Computed values

r²SCAN+rVV10 predicts that Nb3Te4Se2 (C2/m) has a bulk modulus B_0 of 41 GPa.
r2SCAN predicts that PtLa2CaO6 (P21/c) has a shear modulus of 58 GPa and a Young's modulus of 154 GPa.
r2SCAN gives RuScSi (P-62m) a ρ_calc of 6.28 g/cm³, an energy relative to the most stable decomposition products of -89 meV per atom, a cohesive energy (E_coh) of 5.97 eV/atom and an electronic density of states at the Fermi level N(E_F) of 0.21 per eV per atom.
r²SCAN+rVV10 gives the (0001) facet of Bi10Te3 (R-3m) a surface energy of 0.2 J/m2.